Simulation summary

Tl3BrF2 (P21/m) was studied in r²SCAN+rVV10, where its effective mass of electrons equals 0.68 m_e.
Ba3BiAs (P21/c) was studied in r²SCAN+rVV10, where its effective mass of electrons equals 0.27 m_e.